Computed values

When TaMoSi4C6 [P3m1] is calculated with DFT-PBEsol, the volume per atom is 11.3 Å³/atom.
We ran DFT-r2SCAN on NbPt [P2/m] and found that its DOS within ~0.2 eV of E_F is 0.533 states/eV per atom.
We ran DFT-PBEsol on Ba4Cd2BiAs3 [Cm] and found that its volume per atom is 33.1 Å³/atom.
When Mg2Ni3As [R-3m] is calculated with SevenNet-0 (machine-learned potential) (remark: without LO-TO splitting), the ω_max(Γ) is 341 cm⁻¹.